First-principles data

N on O's site near the interface of amorphous Al2O3 on amorphous InGa3Zn2O8, 1.8 Å into the amorphous Al2O3 from interface 1, at a site bonded to 2 Al + 1 Ga | HSE06 hybrid DFT (remark: one site in one model; includes a wider rearrangement of the stack; this method missed its lab check; includes rebonding) | optical (vertical) transition level ε_opt(+1→+2) with respect to the valence band maximum of amorphous InGa₃Zn₂O₈ 0.12 eV | E(q = +2, geometry of q = +1) − E(q = +2, relaxed geometry) 1.71 eV | offset ΔQ of the potential energy minima in the configuration coordinate diagram, +2/+1 5.9 amu^½ Å